First-principles data

Formula & Symmetry & System & Method & Electron affinity χ [eV] \\
\hline
(10-10) Cd6S2Se3Te surface & #157 & slab thickness = 6.4 Å & PBEsol & 3.95 \\
VTe2H & R3m & sheet, 3 layers & rVV10 & 4.32 \\